First-principles data

compound; symmetry; method; calculated direct gap Eg,dir [eV]
HgInAlTe4; I-4; DD-RSH-CAM; 1.650